At the DFT-PBE level, In<sub>4</sub>N<sub>3</sub>As [Amm2] (+2% biaxial strain in the (010) plane) shows a longest distance from As to its first shell of neighbours of 2.546 Å and a strain normal to the (010) plane of -1.521 %.
According to DFT-PBEsol, CuAlAs2P2 [C2] (-1% biaxial strain in the (001) plane) has a longest distance from As to its first shell of neighbours of 2.529 Å and a strain normal to the (001) plane of 0.478 %.
According to DFT-PBEsol, LuSbAs [C2] (-3% uniaxial strain along [010]) has a longest distance from As to its first shell of neighbours of 3.187 Å and a mean transverse strain of 0.785 %.
At the DFT-PBE level, InHgAsS3 [Cc] (-0.75% biaxial strain in the (001) plane) shows a longest distance from As to its first shell of neighbours of 2.351 Å and a strain normal to the (001) plane of 1.090 %.
At the DFT-PBEsol level, MnVAs2Br2 [Pm] (at 0.5 GPa) shows a longest distance from As to its first shell of neighbours of 2.419 Å and a change in volume of -1.126 %.
According to DFT-PBE, InGa<sub>3</sub>As<sub>4</sub> [Cm] (-0.8% biaxial strain in the (100) plane) has a longest distance from As to its first shell of neighbours of 2.638 Å and a strain normal to the (100) plane of 0.344 %.
At the DFT-PBEsol level, Co<sub>6</sub>AsP [C2] (-0.5% biaxial strain in the (010) plane) shows a longest distance from As to its first shell of neighbours of 2.430 Å and a strain normal to the (010) plane of 0.557 %.
According to DFT-r2SCAN, In4P2AsSb [Pm] (-0.75% uniaxial strain along [001]) has a longest distance from As to its first shell of neighbours of 2.689 Å and a mean transverse strain of 0.209 %.
According to DFT-PBE, GaAlAs<sub>2</sub> [C222] (+3% biaxial strain in the (010) plane) has a longest distance from As to its first shell of neighbours of 2.526 Å and a strain normal to the (010) plane of -2.788 %.
According to DFT-PBE, GaAl<sub>5</sub>As<sub>6</sub> [Pmm2] (-1.5% biaxial strain in the (001) plane) has a longest distance from As to its first shell of neighbours of 2.478 Å and a strain normal to the (001) plane of 1.379 %.
According to DFT-r2SCAN, AsB<sub>3</sub>O<sub>6</sub> [C2] (+2% uniaxial strain along [001]) has a longest distance from As to its first shell of neighbours of 1.768 Å and a mean transverse strain of -0.037 %.
According to DFT-PBEsol, GaAl<sub>2</sub>As<sub>3</sub> [Imm2] (+1% biaxial strain in the (001) plane) has a longest distance from As to its first shell of neighbours of 2.476 Å and a strain normal to the (001) plane of -1.001 %.